Crystal	System	Functional	Remark	Result
6-atom Zn cluster on TiN(111) capped by 1 ML F occupying the N sites of the following layer	lowest-energy non-flat-lying structure	r²SCAN+rVV10	an idealized termination	shortest Zn-Zn distance within the cluster 2.56 Å; shortest distance to a surface F atom 3.21 Å; net Bader charge on the cluster 0.15 e; net Hirshfeld spin moment on the cluster 0.0 μB; adhesion energy against the free cluster frozen in this shape (positive if bound) 0.67 eV
Zn_5/θ-TaN(0001) with 1 ML NH occupying the next N sites	lowest-energy non-flat-lying structure	GGA-PBEsol	an idealized termination	shortest Zn-Zn distance within the cluster 2.56 Å; shortest distance to a surface N atom 2.02 Å; net Bader charge on the cluster 0.74 e; net Hirshfeld spin moment on the cluster 0.0 μB; adhesion energy against the free cluster frozen in this shape (positive if bound) 1.39 eV